DFT results

compound & space group & theory & result \\
\hline
TaPt9Cu2 & P4/mmm, no. 123 & DFT-r2SCAN & average volume per atom 14.8 Å3/atom \\
Mg5Au6Zn & Immm, no. 71 & DFT-r2SCAN & Bader volume averaged over Mg sites 5.6 Å³; Bader volume averaged over Au sites 27.6 Å³; Bader volume averaged over Zn sites 12.3 Å³ \\
Ta3V8Al & P3m1, no. 156 & DFT-r2SCAN & ε_2 at 0.5 eV excluding the intraband (Drude) term 112; ε_2 at 0.75 eV excluding the intraband (Drude) term 69; ε_2 at 1 eV excluding the intraband (Drude) term 52; ε_2 at 1.25 eV excluding the intraband (Drude) term 41; ε_2 at 1.5 eV excluding the intraband (Drude) term 35; ε_2 at 2 eV excluding the intraband (Drude) term 30 \\
KTlIn2I4 & P2/m & DFT-HSE06 & computed minimum direct band gap 2.25 eV; computed E_g^SOC 1.99 eV; computed spin-orbit-corrected direct band-gap energy 1.99 eV \\
CrPt6Sb & P4/mmm & DFT-r2SCAN & local magnetic moment on Cr 3.31 μB \\
MoMnPt6 & P4/mmm, no. 123 & DFT-r2SCAN & d_NN(Mo–Pt) 2.75 Å; nearest-neighbour Pt–Pt distance 2.75 Å; d_NN(Mn–Pt) 2.78 Å \\
BaAl2Cl8 & P2/c, no. 13 & r²SCAN+rVV10 & bulk elastic modulus 12 GPa \\
KBeInCl4 & P21/m, no. 11 & r²SCAN+rVV10 & m*_DOS (electrons) 5.1 m0; conduction-band effective DOS at 300 K 2.9e+20 cm⁻³; energy separation between the two lowest conduction bands 0.00 eV; effective mass (holes) 1.5 m0; m*_DOS,h 3.7 m0; valence band effective density of states N_v at 300 K 1.8e+20 cm⁻³ \\